Computed values

HSE06 ΔSCF on r2SCAN+rVV10 geometries predicts that a Ti atom (bonded to 4 Br, and to O of the surface) of intact adsorbed TiBr4 on α-cristobalite SiO2(101) with 2.4 OSiMe3 and 2.4 OH per nm² (coverage 0.61 per nm²) (remark: not checked against measurements; one of several forms of this termination; less sure, as electrons probably drifted into a level that the hole pulls down; less sure for a transition metal in a compound) has an EB(Ti 2p3/2) − EB(Ti 2p3/2 of Ti bonded to 4 Br in gas-phase TiBr₄) of -1.42 eV.

HSE06 predicts that the In_Zn-Cu_Zn complex in wurtzite OZn (space group No. 186) (minimum-energy configuration at every charge state) (remark: a doubtful electronic state; its two charges lie on unlike sites or axes; it may have changed its form; not checked against measurements) has an ε(+1/0) − E_VBM at -2% biaxial (001) strain of 2.340 eV.

r2SCAN+rVV10 predicts that a single Re adatom on Co(0001) (remark: this method missed its lab check on metal adatoms) has an adatom adsorption energy E_ads (gas-phase atom as zero, negative if bound) of -4.310 eV.

r2SCAN on HSE06 geometries predicts that Ti on Si's site next to interstitial F in 4H-SiC (space group P63mc) (4H polytype, charge 0, spin 1/2, on the quasi-cubic site of Si, about Cs symmetry, nucleus: Si with 4 C at 1.81 to 1.96 Å and 1 Ti at 2.58 Å, 2.58 Å from the atom with the most spin) (remark: this charge is never the stable one; rough, as it's sensitive to the k-mesh; the isotropic part lacks core polarization) has a ²⁹Si isotropic hf coupling (Axx + Ayy + Azz)/3 of -2.96 MHz and an anisotropic ²⁹Si hyperfine constant b (A∥ = a + 2b) of -1.27 MHz.

rev-vdW-DF2 gives HF* on TaSi₂(101̄2) (Si-terminated) with 15.7 F per nm² pre-adsorbed (1.53 nm² of surface per periodic cell) (remark: this method missed its lab check on clean surfaces; the surface itself rearranges; the layer rearranges into a lower form than its reference; the layer has a lower arrangement that the search missed; the search may have missed a lower arrangement of the layer; may include a further rebuilding of the surface) a ΔE_ads (negative for stable adsorption) of -0.25 eV and a ΔΔE_ads vs. clean surface (positive = weaker binding) of -0.03 eV.

LC-ωPBE-D3(BJ)/SMD//B3LYP-D4 predicts that the rupture of the Si–N linkage upon OH⁻ attack on Si(NH₂)₂(OH)–NHSiH₃ (a molecular model of silicon nitride) in aqueous media (with 2 extra explicit water molecules and 1 M etchant, via an associative route) (remark: this method missed its lab check; ωB97M-V's Si-N barriers are far below those from measured etch rates) has a Gibbs free energy barrier at 25 °C (largest rise from the reactants or any preceding minimum) of 65.4 kJ/mol and a log10 of the pseudo-first-order Eyring rate constant per bond in s⁻¹ at 25 °C and 1 mol/L etchant of 1.3.

r²SCAN predicts that an O atom (bonded to 2 In, 1 Ga and 1 Zn; 2.82 Å from the defect) at an O vacancy with one H 2.7 Å away (charge -1; as H on metal; the missing O was bonded to 1 In and 2 Zn; the metals nearest to the vacant site are Zn at 1.2 Å, Zn at 1.8 Å, In at 2.3 Å, Ga at 2.9 Å and Ga at 2.9 Å) in amorphous InGaZnO₄ (remark: not checked against measurements; a learned potential made the glass; metals trap two of the electrons, and in HSE06 such forms are almost never as stable as charge +1; without the cell's charged background, about 0.2 eV higher per unit of positive charge; with the core hole its sign may differ) has an O 1s BE shift (initial state only) vs. mean O BE of the defect-free film of 0.37 eV and an O 1s BE shift (initial state only, same atom, defective minus pristine) of -0.11 eV.

RPBE//r2SCAN+rVV10 predicts that the ligand transfer F* + Sn(acac)2 → acac* + SnF(acac), which hands acac to a top Al atom (originally bonded to 6 F) on six-coordinate site of α-AlF₃(011̄2) (simulation cell with a 1.92 nm² cross-section parallel to the surface) (remark: r2SCAN+rVV10 missed its lab check on barriers; a lower path may exist; the saddle may be that of another motion) has a barrier height above an intermediate of 1.19 eV, a transition-state energy relative to the separated reactants of 0.46 eV and a reverse activation energy from the adsorbed products of 2.08 eV.